Computed values

We ran r2SCAN on NiNbB (Cmcm) and found that its density is 8.11 g/cm³, its energy above competing phases is 27 meV/atom, its cohesive energy is 6.35 eV/atom and its states at Fermi level is 0.41 per eV per atom. When ZrHgS2 (P-1) is calculated with vdW-DF3-opt2, the density is 5.91 g/cm³, the energy above competing phases is 24 meV/atom and the states at Fermi level is 0.23 per eV per atom. We ran r2SCAN on Ga4CdCu15 (P4/mmm) and found that its density is 8.99 g/cm³, its energy above competing phases is 27 meV/atom, its cohesive energy is 3.60 eV/atom and its states at Fermi level is 0.29 per eV per atom. When YCu16In7Al8Se16S16 (P1) is calculated with r2SCANh, the density is 4.72 g/cm³ and the energy above competing phases is 52 meV/atom. We ran r2SCAN on Cd9Pd4Y11 (Cmmm) and found that its density is 6.89 g/cm³, its energy above competing phases is -16 meV/atom, its cohesive energy is 3.56 eV/atom and its states at Fermi level is 0.70 per eV per atom. We ran r2SCAN+rVV10 on La3As2Se (Immm) and found that its density is 6.17 g/cm³, its energy above competing phases is -6 meV/atom, its cohesive energy is 5.62 eV/atom and its states at Fermi level is 0.31 per eV per atom. We ran r2SCAN on RbZn4As3 (P4/mmm) and found that its density is 5.29 g/cm³, its energy above competing phases is -23 meV/atom and its cohesive energy is 2.30 eV/atom. We ran r2SCAN on InBa2O3Cl (P4/nmm) and found that its density is 5.80 g/cm³, its energy above competing phases is -32 meV/atom and its cohesive energy is 4.91 eV/atom.